| formula | space group | case | theory | remark | result |
|---|---|---|---|---|---|
| TbAs | Fm-3m | electrons | HSE06 | - | Seebeck coefficient (1e+18 cm⁻³ doping, 300 K) -6 μV K⁻¹; Seebeck coefficient (1e+19 cm⁻³ doping, 300 K) -6 μV K⁻¹; Seebeck coefficient (1e+20 cm⁻³ doping, 300 K) -7 μV K⁻¹; Seebeck coefficient (1e+21 cm⁻³ doping, 300 K) -13 μV K⁻¹ |
| Cu$_{2}$CdGeTe$_{3}$S | Cm, monoclinic | conduction electrons | r²SCAN + spin-orbit coupling | The undoped crystal's own electrons and holes change the coefficient by 10 μV/K or more up to 10¹⁸ per cm³ at 300 K, up to 10¹⁹ at 600 K and up to 10¹⁹ at 900 K, and the second set's often at heavier doping and lower temperature too. Those values hang on the gap, and on giving electrons and holes the same relaxation time. r2SCAN usually makes a gap too narrow. HSE06 gives these bands a gap of 0.66 eV | Seebeck coefficient (1e+18 cm⁻³ doping, 300 K) -277 μV K⁻¹; Seebeck coefficient (1e+19 cm⁻³ doping, 300 K) -148 μV K⁻¹; Seebeck coefficient (1e+20 cm⁻³ doping, 300 K) -56 μV K⁻¹ |
| Ba$_{4}$AgSb$_{3}$O$_{12}$ | Im$\bar{3}$m, cubic | conduction electrons | HSE06 + spin-orbit coupling | - | Seebeck coefficient (1e+18 cm⁻³ doping, 300 K) -326 μV K⁻¹; Seebeck coefficient (1e+19 cm⁻³ doping, 300 K) -146 μV K⁻¹; Seebeck coefficient (1e+20 cm⁻³ doping, 300 K) -39 μV K⁻¹ |
| pyrite-type PtSb2 | Pa-3 | electrons | HSE06 + spin-orbit coupling | - | Seebeck coefficient (1e+18 cm⁻³ doping, 300 K) 76 μV K⁻¹; Seebeck coefficient (1e+19 cm⁻³ doping, 300 K) -221 μV K⁻¹; Seebeck coefficient (1e+20 cm⁻³ doping, 300 K) -117 μV K⁻¹; Seebeck coefficient (1e+21 cm⁻³ doping, 300 K) -37 μV K⁻¹ |